Simulation summary

At the PBEsol level, a 2D sheet of lead tin oxide (PbSn3O4) (+2.4% uniaxial strain along the shortest lattice vector, other dimensions fixed) (remark: doubtful) shows a valence band maximum below the vacuum level of 4.63 eV.

At the rev-vdW-DF2 level, Si4C3Ge in #156 shows a volume of 13.3 Å^3/atom.